Computed values

A freestanding sheet of ZrTiHf4S12 was studied in GGA-PBEsol, where its energy of mixing from ZrHf2S6 and TiHf2S6 as such sheets equals 2.375 meV/atom.